Simulation summary

| crystal | space group | system | functional | BTE-calculated mean phonon thermal conductivity κ_ph at room temperature using the r²SCAN functional [W m-1 K-1] | r2SCAN phonon thermal conductivity κ_ph in the direction of poorest heat conduction at room temperature [W m-1 K-1] | r2SCAN anisotropy ratio (max/min) of the lattice thermal conductivity κ_L at room temperature | average frequency-normalised phonon broadening at room temperature at the r2SCAN level [%] | r2SCAN BTE coherent share of κ_lat at room temperature [%] |
|---|---|---|---|---|---|---|---|---|
| LaCo3O6 | Cmcm | temperature: 300 | Boltzmann equation in r2SCAN | 34.70 | 13.45 | 3.7 | 0.5 | 0.97 |